Formula & Case & Functional & Remark & Result \\
\hline
CH$_{3}$C(CH$_{2}$)CH$_{2}$_ads → TMM_ads + H_ads on the (10$\bar{1}$5) face of Ru & tmm: trimethylenemethane & harmonic transition-state theory on r2SCAN+rVV10//rev-vdW-DF2 & the same calculation in rev-vdW-DF2 missed its lab check on barriers & log10(k$_{1}$/s⁻¹), forward step, T = 200 °C 8.3; log10(k$_{1}$/s⁻¹), forward step, T = 300 °C 9.0; log10(k$_{1}$/s⁻¹), forward step, T = 400 °C 9.6; log10(k$_{rev}$/s⁻¹) at 300 °C, per site at unit coverages 6.1 \\
reaction MoH2Cp2* → MoH2(Cp)* + (Cp)* on Mo(110) precovered with 6.8 O per nm² & cell cross-section 1.75 nm^2 & harmonic transition-state theory on optB88-vdW//rev-vdW-DF2 & the same calculation in rev-vdW-DF2 missed its lab check on clean surfaces' barriers; may be too fast, as any rise to the separated fragments isn't counted & log10(k$_{1}$/s⁻¹), forward step, T = 200 °C 11.9; log10(k$_{1}$/s⁻¹), forward step, T = 300 °C 12.0; log10(k$_{1}$/s⁻¹), forward step, T = 400 °C 12.2; log10(reaction probability per collision from the gas) at 300 °C, site blocking by the layer ignored 0.0 \\
the reaction Mo(CO)4* → Mo(CO)3* + CO* on Mo/N-terminated β-Mo2N(001) & - & harmonic transition-state theory on rev-vdW-DF2 & this method missed its lab check on barriers; a bond is so stretched that an adsorbate may be little more than its pieces; a ligand is bound by another atom than usual; the saddle has no imaginary mode on a rigid slab & log10(k$_{1}$/s⁻¹), forward step, T = 200 °C 8.0; log10(k$_{1}$/s⁻¹), forward step, T = 300 °C 8.8; log10(k$_{1}$/s⁻¹), forward step, T = 400 °C 9.4 \\
reaction (MeCp)* + O* → cyclo[C(CH2)CHCHCHCH]* + OH* on Rh(211) & - & harmonic transition-state theory on r2SCAN+rVV10//rev-vdW-DF2 & the same calculation in rev-vdW-DF2 missed its lab check on barriers; the slab's lower magnetic state isn't used & log10(k$_{f}$/s⁻¹) at 200 °C, per site at unit coverages 2.9; log10(k$_{f}$/s⁻¹) at 300 °C, per site at unit coverages 4.6; log10(k$_{f}$/s⁻¹) at 400 °C, per site at unit coverages 5.8; log10(k$_{rev}$/s⁻¹) at 300 °C, per site at unit coverages -0.2 \\
CCCC(ads) → CCC(ads) + C(ads) on mixed-terminated (Ni/Si) NiSi(111) & - & harmonic transition-state theory on RPBE//rev-vdW-DF2 & the saddle has no imaginary mode on a rigid slab; the surface itself rearranges; the barrier may be too low, as DFT didn't follow the whole path; the barrier may be far too high, as the path may not begin at the reactant's lowest pose & log10(k$_{1}$/s⁻¹), forward step, T = 200 °C -5.5; log10(k$_{1}$/s⁻¹), forward step, T = 300 °C -2.2; log10(k$_{1}$/s⁻¹), forward step, T = 400 °C 0.1 \\
elementary step cyclo-CH(SiCl)CHCHCHCH* → (Cp)* + SiCl* on the Si termination of IrSi(011) (cell axes b < a < c) & - & harmonic transition-state theory on r2SCAN+rVV10//rev-vdW-DF2 & the same calculation in rev-vdW-DF2 missed its lab check on barriers & log10(k$_{1}$/s⁻¹), forward step, T = 200 °C 4.1; log10(k$_{1}$/s⁻¹), forward step, T = 300 °C 5.7; log10(k$_{1}$/s⁻¹), forward step, T = 400 °C 6.9; log10(k$_{rev}$/s⁻¹) at 300 °C, per site at unit coverages 8.7 \\
the reaction SiF2I2* → SiFI2* + F* on Si-terminated PtSi(011) (axes b < a < c) & - & harmonic transition-state theory on RPBE//rev-vdW-DF2 & a lower path, on which other bonds change too, may exist; further bonds break past the saddle; the reactant is unbound in this method, so this means little & log10(k$_{1}$/s⁻¹), forward step, T = 200 °C 4.7; log10(k$_{1}$/s⁻¹), forward step, T = 300 °C 6.1; log10(k$_{1}$/s⁻¹), forward step, T = 400 °C 7.1 \\
*SiH$_{4}$ → *SiH$_{3}$ + *H on t-MoSi$_{2}$(112) (tetragonal phase, Si-terminated) & - & harmonic transition-state theory on RPBE//rev-vdW-DF2 & the reactant is unbound in this method, so this means little & log10(k$_{1}$/s⁻¹), forward step, T = 200 °C 5.0; log10(k$_{1}$/s⁻¹), forward step, T = 300 °C 6.0; log10(k$_{1}$/s⁻¹), forward step, T = 400 °C 6.7 \\
*PH$_{3}$ → *PH$_{2}$ + *H on Mo$_{3}$Si(110) (Si-terminated) & - & harmonic transition-state theory on rev-vdW-DF2 & this method missed its lab check on barriers & log10(k$_{1}$/s⁻¹), forward step, T = 200 °C 8.7; log10(k$_{1}$/s⁻¹), forward step, T = 300 °C 9.3; log10(k$_{1}$/s⁻¹), forward step, T = 400 °C 9.8; log10(k$_{rev}$/s⁻¹) at 300 °C, per site at unit coverages 11.0; log₁₀ of the surface reaction probability per collision from the gas phase at 300 °C 0.0 \\
the reaction Ni(tmeda)Cl2* → NiCl2* + tmeda* on Ni-terminated δ-Ni2Si(100) (axes b < a < c) & tmeda: tetramethylethylenediamine & harmonic transition-state theory on r2SCAN+rVV10//rev-vdW-DF2 & the same calculation in rev-vdW-DF2 missed its lab check on barriers; may be bound too weakly, as this method favours another spin; the path may rise further; only an estimate, as no saddle converged & log10(k$_{1}$/s⁻¹), forward step, T = 200 °C 13.0; log10(k$_{1}$/s⁻¹), forward step, T = 300 °C 13.1; log10(k$_{1}$/s⁻¹), forward step, T = 400 °C 13.1; log10(k$_{rev}$/s⁻¹) at 300 °C, per site at unit coverages -1.9; log₁₀ of the surface reaction probability per collision from the gas phase at 300 °C 0.0 \\
the reaction O2* → 2 O* on Ir(111) precovered with 1.9 (MeCp) per nm² & 1.61 nm² cell & harmonic transition-state theory on r2SCAN+rVV10//rev-vdW-DF2 & the same calculation in rev-vdW-DF2 missed its lab check on clean surfaces' barriers & log10(k$_{1}$/s⁻¹), forward step, T = 200 °C 11.3; log10(k$_{1}$/s⁻¹), forward step, T = 300 °C 11.6; log10(k$_{1}$/s⁻¹), forward step, T = 400 °C 11.9; log10(k$_{rev}$/s⁻¹) at 300 °C, per site at unit coverages -10.1 \\
the reaction Al(CH3)2Cl* → Al(CH3)2* + Cl* on Al-terminated θ-CuAl2(001) precovered with 2.2 acac per nm² & 1.83 nm² cell, acac: acetylacetonate & harmonic transition-state theory on r2SCAN+rVV10//rev-vdW-DF2 & the same calculation in rev-vdW-DF2 missed its lab check on clean surfaces' barriers; the surface itself rearranges; the layer has a lower arrangement that the search missed; the saddle has no imaginary mode on a rigid slab; may be too fast, as any rise to the separated fragments isn't counted & log10(k$_{1}$/s⁻¹), forward step, T = 200 °C 3.9; log10(k$_{1}$/s⁻¹), forward step, T = 300 °C 5.4; log10(k$_{1}$/s⁻¹), forward step, T = 400 °C 6.4 \\